DFT results

non-crystalline In–Ga–Zn oxide with [In]:[Ga]:[Zn] = 4:1:1, O atom (bonded to 2 In and 1 Ga; to 2 In, 1 Ga and 1 Zn without the defect; 3.39 Å from the defect) at an O vacancy holding one H (charge +1; as H on metal; the missing O was bonded to 3 In and 1 Ga; nearest metals In at 2.2 Å, In at 2.3 Å, Zn at 2.8 Å, In at 2.8 Å and Ga at 3.3 Å) by LAK on r²SCAN geometries (remark: such values missed their lab check; a learned potential made the glass) → ¹⁷O quadrupolar coupling constant C_Q 3.74 MHz
gas-phase reaction SiMe3(SiCl3) → SiMe3 + SiCl3 by a collision-limit estimate on CCSD(T)//PBE0-D3(BJ) (remark: not checked against measurements) → log10 of the upper-bound first-order rate constant (s⁻¹) in the high-pressure limit at 200 °C -18.9, log10 of the upper-bound first-order rate constant (s⁻¹) in the high-pressure limit at 300 °C -12.1, log10 of the upper-bound first-order rate constant (s⁻¹) in the high-pressure limit at 400 °C -7.4
blue gold (AuIn2), r2SCAN structure by r²SCAN+SOC + Boltzmann transport with a constant mean free path (remark: the same calculation in r2SCAN missed its lab check) → Hall carrier density at 295 K from the absolute value of the average Hall coefficient 7.86 ×10²² cm⁻³, Hall-effect mobility at 295 K per nm of carrier mean free path 0.687 cm2/V·s
WSi2, step along [1-10] on the (110) surface, C11b structure, unreconstructed, one layer high, from the vicinal (3 3 -2) surface with terraces 11.7 Å wide, second lowest-energy edge termination in PBEsol at midway chemical potentials, whose least coordinated atom is Si with 5 neighbours, stoichiometric, mean over the W atoms with 8 neighbours within 3.13 Å by DFT-PBEsol → displacement u_⊥ from the bulk lattice site (normal to the vicinal plane, positive outwards) -0.14 angstrom, average bond length change relative to bulk -1.5 %, centroid of the occupied d-projected DOS with respect to E_F -2.41 eV
InGaZnO4 (#10), indium–oxygen divacancy (VIn–VO), Ga and Zn ordered in rows, charge 0, spin 1/2, on the In site with 6 O at a mean 2.19 Å and the O site with 3 In and 1 Zn at a mean 2.12 Å, about Cs symmetry, nucleus: Ga with 5 O at 1.87 to 2.16 Å, 3.71 Å from the atom with the most spin, mean of 2 alike by PBEsol on HSE06 geometries → C_Q(⁶⁹Ga) 7.56 MHz, Voronoi spin population of the atom 0.000 electrons
amorphous Al2O3 with 7.2 OH per nm², pyrrole adsorbed, 1.11 nm² cell by r²SCAN+rVV10 (remark: not checked against measurements; includes a surface proton's move; one patch of a glass that a learned potential made; the slab has a lower form) → adsorption energy of the intact molecule, negative when bound -0.99 eV
Al (#225), in shear on (111) along [1-10], other stresses relaxed by RPBE (remark: the same calculation in r2SCAN missed its lab check; in r2SCAN an instability sets in before the peak) → theoretical shear strength at the first true-stress peak 3.45 GPa
reaction SeOCl(g) + e⁻ → SeCl⁺(g) + O(g) + 2e⁻ by r²SCAN-D4//ωB97X-D3(BJ) (remark: not checked against measurements) → thermochemical threshold E_th(0 K) 13.45 eV
isolated neutral F–Pb atom pair, lowest electronic state found, classical scattering by the repulsive part of the potential, F striking Pb at rest, by laboratory energy by scalar-relativistic r²SCAN (remark: not checked against measurements) → nuclear stopping cross-section S_n(E) at E = 109 eV 59.1 eV Å², nuclear stopping cross-section S_n(E) at E = 328 eV 108 eV Å², nuclear stopping cross-section S_n(E) at E = 1092 eV 184 eV Å², nuclear stopping cross-section S_n(E) at E = 3275 eV 270 eV Å²
amorphous In-Ga-Zn oxide (In:Ga:Zn = 1:3:6), Ga atom (bonded to 4 O; 3.18 Å from the defect) at interstitial H (charge -1; as H on metal; nearest metals Zn at 1.7 Å, In at 1.9 Å, Zn at 2.8 Å, Zn at 2.9 Å and Zn at 3.2 Å) by DFT-r2SCAN (remark: not checked against measurements; a learned potential made the glass; usually not the lowest form at this charge; without the cell's charged background, about 0.2 eV higher per unit of positive charge; with the core hole its sign may differ) → initial-state chemical shift of the Ga 1s binding energy from its mean in the defect-free film -0.22 eV, initial-state ΔBE(Ga 1s) vs. the same atom without the defect -0.10 eV
amorphous In-Ga-Zn oxide (In:Ga:Zn = 3:1:1), In atom (bonded to 5 O; 3.30 Å from the defect) at an O vacancy holding two H (charge +2; as one H on metal and a hydroxyl; the missing O was bonded to 2 In and 2 Zn; nearest metals In at 2.0 Å, Zn at 2.2 Å, In at 2.4 Å, Zn at 2.7 Å and Zn at 3.1 Å) by DFT-r2SCAN (remark: such values missed their lab check, which had only other elements; a learned potential made the glass) → QCC C_Q for In-115 -279 MHz, η_Q 0.79
amorphous silicon oxycarbide with 9% C and no H (modelled as Si42C10O64), one triplet O2 molecule, at one cell's bottleneck, in a ring of 10 Si, 1 C and 9 O atoms, centred 2.35 Å from the nearest atom of the undisturbed glass, closest contact O to O 2.49 Å by transition-state theory on r²SCAN+rVV10 (remark: not checked against measurements; the glass is a bond-switching model; the search can miss sites where the gas takes an electron or reacts; uncertain by an order of magnitude or more; a real film may be far more permeable) → log10 of that cell's dilute-gas permeability in mol/(m s Pa) at 25 °C -21.1, log10 of that cell's dilute-gas permeability in mol/(m s Pa) at 200 °C -18.9, log10 of that cell's dilute-gas permeability in mol/(m s Pa) at 400 °C -17.7, log10 of that cell's dilute-gas permeability in mol/(m s Pa) at 900 °C -16.3
non-crystalline In–Ga–Zn oxide with [In]:[Ga]:[Zn] = 2:1:1, Ga atom (bonded to 4 O; 3.37 Å from the defect) at an O vacancy (charge 0; the missing O was bonded to 2 Ga and 1 Zn; nearest metals Zn at 1.5 Å, Ga at 1.6 Å, Ga at 2.3 Å, Ga at 2.5 Å and Ga at 3.4 Å) by HSE06 on r²SCAN geometries (remark: such values missed their lab check; a learned potential made the glass) → ⁷¹Ga quadrupole coupling constant (C_Q) 11.6 MHz
CHCHCHCCHO(ads) → CHCHCHCCO(ads) + H(ads) on the Cu(111) surface by harmonic transition-state theory on RPBE//rev-vdW-DF2 → decadic logarithm of the forward rate coefficient in s⁻¹ at 200 °C 5.7, decadic logarithm of the forward rate coefficient in s⁻¹ at 300 °C 7.2, decadic logarithm of the forward rate coefficient in s⁻¹ at 400 °C 8.2, log10 of the reverse rate constant in s⁻¹ at 300 °C, per site at unit coverages 9.7
Sc/Nb co-substituted Pca2₁ ZrO2 (Sc on 3.12% of cation sites, Nb on 3.12% of cation sites), stress-free, one quasi-random Zr30ScNbO64 cell, uniform polarization reversal through the tetragonal structure by DFT-r2SCAN (remark: the same calculation in r2SCAN+rVV10 missed its lab check; real films switch at far lower fields) → intrinsic coercive field for forward switching, from the steepest slope of the energy path 9.9 MV/cm, intrinsic coercive field from the maximum slope of the switching path, backward 10.0 MV/cm
freestanding Hf0.5Zr0.5O2 membrane with (010) faces and 6 cation layers, derived from the polar oIII polymorph (Pca2_1), polar axis c, Hf and Zr in alternate planes, 2×1 cell, bare by one-shot HSE06 on r²SCAN+rVV10 orbitals and geometries (remark: not checked against measurements) → surface formation energy (mean of both faces) 1.60 J/m², E_rel (reference: bulk monoclinic P21/c) 508.9 meV per cation, polymorph energy of the bulk from which the slab was cut, measured from the monoclinic (P21/c) bulk 66.1 meV per cation
Pca2_1 ZrO2:(Gd,Ti) with 12.5% Gd and 6.25% Ti on the cation sublattice and 3.12% charge-compensating V_O on the O sublattice, stress-free, one quasi-random Zr26Gd4Ti2O62 cell, lowest unconstrained path found for polarization reversal in 32 formula units by DFT-r2SCAN (remark: not checked against measurements; the polar phase is strongly distorted) → polarisation switching barrier 72.1 meV per formula unit
non-crystalline SiO2 with 4.1 surface OH groups per square nanometer, reaction O-H* + SiH3(NSi2H6) → O-SiH2(NSi2H6)* + H2, 1.45 nm² cell by HSE06-D3(BJ)//r²SCAN+rVV10 (remark: not checked against measurements; one patch of a glass that a learned potential made; the slab has a lower form) → reaction energy from the separated reactants to the adsorbed products -1.42 eV, E(separated products) − E(separated reactants) -1.35 eV, energy required to desorb the gaseous product 0.07 eV
bare Si(001)-2×1, band of the wag of GeH2 bonded to Ge (one mode per cell) at the reacting site after the step Ge2H6(g) → Ge2H5* + H* (at neighbouring atoms of two dimers in one row (bare Si and bare Si)), 2.4 nm² cell by DFT-PBEsol (remark: the product may have lower forms) → harm. freq. 476 1/cm
bare Mo(110) substrate, ordered monolayer of the carboxylic acid C19H38O2 (R-COOH → RCOO* + ½ H2, R = octadecyl), 3.58 molecules per nm², 1 per cell by BEEF-vdW on rev-vdW-DF2 geometries (remark: not checked against measurements; a carboxylate has bent over, and binds through its carbon too) → energy change per molecule on reaction of the gas with the uncoated surface (negative if energy is released) -2.98 eV
Si-terminated fluorite CoSi2(111) under a thin melt-quenched Ta layer, layer of 26 atoms per nm², mean of 2 samples, cut with its top layer 0.77 Å above the next (Co) layer, 147 Å² surface cell by r²SCAN + Boltzmann transport (remark: this method missed its lab check on pure metals; a learned potential made the layer; so thin a layer can crystallize, which makes the result depend on the cell) → diffuse scattering fraction 1 - p (0 for specular scattering) 0.737, dρ/d(1/t) per surface in the thick-film limit 13.92 μΩ cm nm
non-crystalline In–Ga–Zn oxide with [In]:[Ga]:[Zn] = 2:1:2, In atom (neighbours O at 2.14, 2.15, 2.17, 2.24 and 2.27 Å; nearest metal Zn at 3.13 Å; 4.27 Å from the defect) at interstitial H (charge 0; as H on metal; nearest metals Zn at 1.7 Å, Ga at 3.0 Å, Zn at 3.4 Å, In at 3.4 Å and In at 3.5 Å) by LAK on r²SCAN geometries (remark: a learned potential made the glass; the structure isn't a minimum in HSE06; the isotropic part lacks core polarization; this form is never the stable one in HSE06) → isotropic ¹¹⁵In HFCC -20.4 MHz, principal ¹¹⁵In hyperfine coupling constant of least magnitude -17.6 MHz, intermediate-magnitude principal value of the ¹¹⁵In hyperfine tensor -21.4 MHz, largest-magnitude eigenvalue of the In-115 hyperfine matrix -22.1 MHz
monoclinic Ga2O3, interstitial H atom (H_i), charge +1, Cs symmetry, atom: the defect's H, with 1 O as neighbours by DFT-r2SCAN → largest wavenumber from the one-atom partial Hessian (rest of the lattice frozen) 1946 1/cm, ν̃_E (intermediate-stiffness axis, all other atoms fixed) 1373 1/cm, Einstein wavenumber along the softest principal axis (all other atoms fixed) 1346 1/cm
Ge(110) surface with each topmost Ge atom bonded to one H atom, etch step (*Ge)(*GeH)2GeH + HF(g) → (*Ge)(*GeH)GeHF + *GeH2 (HF breaking the Ge-Ge chain bond), 1.36 nm² cell by r²SCAN+rVV10 → length of the new germanium–fluorine bond in the reaction product 1.78 angstrom, length of the new germanium–hydrogen bond in the reaction product 1.53 angstrom